- ZrPt8 [I4/mmm, tetragonal]: r2SCAN+SOC electronic DOS in a window of about ±0.2 eV centered on the Fermi energy 0.884 states/eV per atom
- Au2Pt [Immm, orthorhombic]: GGA-PBEsol electronic DOS in a window of about ±0.2 eV centered on the Fermi energy 0.407 states/eV per atom, avg. Fermi velocity vF 7.817 10⁵ m/s, orientationally averaged unscreened plasma frequency 6.759 eV, direction-averaged ρλ 9.550 10⁻¹⁶ Ω m²
- Cr3N [P6322], -1.5% biaxial strain in the (0001) plane: GGA-PBEsol electronic DOS in a window of about ±0.2 eV centered on the Fermi energy 0.914 states/eV per atom, strain energy 6.992 meV per atom, half-trace of the in-plane stress tensor (compression negative) -7.971 GPa
- Zr2AgCu [P4/mmm, tetragonal]: r2SCAN+SOC electronic DOS in a window of about ±0.2 eV centered on the Fermi energy 1.007 states/eV per atom, avg. Fermi velocity vF 4.207 10⁵ m/s
- AuInAg2 [P4mm, tetragonal]: HISS+SOC electronic DOS in a window of about ±0.2 eV centered on the Fermi energy 0.275 states/eV per atom
- Zr3Ga [Pm-3n, cubic], on the lattice of Ti3Ga: HSE electronic DOS in a window of about ±0.2 eV centered on the Fermi energy 0.877 states/eV per atom
- Ca3Zn [Pm-3m]: HSE electronic DOS in a window of about ±0.2 eV centered on the Fermi energy 0.853 states/eV per atom
- TaTiFe4 [F-43m]: AM05+SOC electronic DOS in a window of about ±0.2 eV centered on the Fermi energy 1.179 states/eV per atom, largest single-site spin moment (m_max) 1.721 μB, maximum absolute site-resolved orbital moment m_orb 0.074 μB
- WTiNb2C4 [Pmm2, orthorhombic], on the lattice of WTiMo2C4: MS2 electronic DOS in a window of about ±0.2 eV centered on the Fermi energy 0.520 states/eV per atom
- BaSi2 [C2/m, monoclinic]: HSE electronic DOS in a window of about ±0.2 eV centered on the Fermi energy 0.288 states/eV per atom
- MgHf2C [P6_3/mmc, hexagonal]: r²SCAN electronic DOS in a window of about ±0.2 eV centered on the Fermi energy 0.572 states/eV per atom
- Ag2Sn [Cmcm, orthorhombic]: HSE electronic DOS in a window of about ±0.2 eV centered on the Fermi energy 0.227 states/eV per atom